Calculated properties

Q: What does r2SCAN+rVV10 give for Ru(EtCp)2 adsorbed on bare θ-TaN(0001), ending in Ta (adsorbed without dissociation, 1.12/nm²) (remark: the program warned about an electronic state; partly dissociated, with a bond stretched by over 18%; the surface is metastable, as it has a lower form)?
A: The ΔWF on adsorption is -1.80 eV.

Task: estimate the r2SCAN+rVV10 result for the etch step (*Ge)GeBr3 + F(g) → *Ge• + GeBr3F(g) (F• breaking the last Ge-Ge back bond; once the site has reacted with 2 Br2) on dimer-reconstructed Ge(100)-(2×1) surface with each dimer atom capped by one Br (lateral cell area of 1.28 nm²) (remark: includes the strain of a crowded layer).
Answer: interatomic Ge-F distance in the activated complex (bond made by the reaction) 2.45 Å, r‡(Ge-Ge), bond cleaved in the reaction 2.68 Å and ω_imag at the TS, lower bound on its absolute value 109 cm-1

Task: estimate the r2SCAN meta-GGA result for polar orthorhombic (Pca21) HfO2 with La on 3.12% of the cation sites and P on 3.12% of the cation sites (stress-free, one quasi-random Hf30LaPO64 cell) (remark: not checked against measurements).
Answer: Hill bulk modulus, BH 198 GPa and Hill shear modulus, GH 100 GPa

Task: estimate the harmonic transition-state theory on rev-vdW-DF2 result for MoF6* dissociation to MoF5* + F* on the (110) face of Si-terminated Mo3Si carrying 5.9 CH3 per nm² (simulation cell of 1.35 nm² in the surface plane) (remark: this method missed its lab check on clean surfaces' barriers; the layer rearranges into a higher form than its reference, and a lower one may exist; DFT didn't follow the whole path; may be too fast, as any rise to the separated fragments isn't counted).
Answer: log10 of the forward rate coefficient in s⁻¹ at 200 °C 6.0, log10 of the forward rate coefficient in s⁻¹ at 300 °C 6.9 and log10 of the forward rate coefficient in s⁻¹ at 400 °C 7.6

Task: estimate the HSE06 hybrid DFT result for Cd_Ge in rutile GeO2 (charge -1, spin 1/2, about D2h symmetry, nucleus: O with 2 Ge at 1.83 to 1.85 Å and 1 Cd at 2.07 Å, 2.07 Å from the atom with the most spin, mean of 4 alike).
Answer: ¹⁷O principal hyperfine coupling constant (smallest in magnitude) -10.9 MHz, principal component of A(¹⁷O) with the second-largest magnitude -11.5 MHz, ¹⁷O A-tensor eigenvalue of largest magnitude -104 MHz and A_iso^core(¹⁷O) 25.8 MHz

Q: What does r2SCAN with a full core hole give for an O atom (neighbours Zn at 1.90 Å (which has 4 O), Zn at 1.95 Å (4 O), Zn at 1.97 Å (4 O), Zn at 2.05 Å (4 O)) in amorphous oxide of In and Zn in the atomic ratio 1:3 (quenched sample no. 7, free of defects, convolved with a 1 eV broadening function, energies calibrated on the observed peak of ZnO) (remark: such values missed their lab check; a learned potential made the glass)?
A: The onset energy of the oxygen K-edge NEXAFS spectrum at the 0.25 Mb level is 532.20 eV, the O K-edge absorption centroid position in the 528–548 eV window is 538.77 eV, the E_peak (O K-edge XAS, peak 1 of 2) is 535.6 eV and the O K-edge NEXAFS peak energy (2nd peak out of 2) is 540.4 eV.

Q: What does optB88-vdW//rev-vdW-DF2 give for the reaction Ti(N(CH3)2)2Cl2* + H* → Ti(N(CH3)2)2Cl* + HCl* on Si-terminated C54-TiSi2(111) precovered with 13.9 H per nm² (simulation cell of 1.36 nm² in the surface plane) (remark: the same calculation in rev-vdW-DF2 missed its lab check on clean surfaces' barriers; the surface itself rearranges; the barrier may be too high, as the path starts above the reactants' lowest state; the layer rearranges into a higher form than its reference, and a lower one may exist; may include a further rebuilding of the surface)?
A: The Ea relative to separately adsorbed reactants is 2.34 eV.

Task: estimate the ωB97M-V/SMD//B3LYP-D4 with 12 explicit outer waters result for the 0/−1 couple of [TiF3(OH)(H2O)2] in water (remark: the method's mean absolute error on like measurements is 0.19 V).
Answer: E°_red (vs. SHE) -0.13 V